Computed values

formula & space group & functional & compression modulus [GPa] \\
\hline
triclinic Zr$_5$Mg$_2$O$_{12}$ & P$\bar{1}$ & r2SCAN meta-GGA & 184 \\
Ag6TeF12 & R-3 & r2SCAN meta-GGA & 58 \\
tetragonal PbNa & I4$_1$/acd & r2SCAN meta-GGA & 18 \\
trigonal V$_2$PdAgS$_4$ & P$\bar{3}$m1 & r2SCAN meta-GGA & 80 \\